Calculated properties

CsInO2 (R-3m) was studied in r2SCAN, where its calculated minimum direct band gap equals 2.74 eV. Within r2SCAN, BaCaMg4Sb4 (P-3m1) is found to have a V/N of 30.5 A^3/atom. Measurements on Pr2O3 (Ia-3) find a formation enthalpy of -432.5 kcal/mol (cubic, 298 K). Within r2SCAN, bixbyite-type Pr2O3 is found to have a formation enthalpy of -3.58 eV/atom. CaLaMgAg (F-43m) was studied in r2SCAN, where its ρ equals 4.52 g cm⁻³, its decomposition energy (negative if stable) equals 59 meV per atom, its cohesive energy of the solid equals 2.81 eV/atom and its DOS(EF) equals 0.64 per eV per atom. In the lab, NiFe2O4 (Fd-3m) shows a saturation magnetisation of 0.335 T. In the lab, NiFe2O4 (inverse spinel, Fd-3m) shows an ordered moment of 4.73 μB (for Fe, octahedral B site, neutron diffraction). NiFe2O4 (Pmma) was studied in r2SCAN, where its largest local moment equals 3.73 Bohr magnetons, its magnetisation μ0M equals 0.00 T and its energy change from FM to the most stable non-FM ordering equals -266 meV per magnetic atom. Ta12Mo2Ni5 (F222) was studied in r2SCAN, where its ρ equals 14.64 g cm⁻³, its cohesive energy of the solid equals 6.98 eV/atom and its DOS(EF) equals 0.92 per eV per atom. Within r2SCAN+rVV10, Mg3SbAs (Pnma) is found to have a formation enthalpy of -0.58 eV/atom. Within r2SCAN+rVV10, Rb2La2ZnTe5 (P21/m) is found to have a magnetic moment per atom of 0.00 μ_B/atom.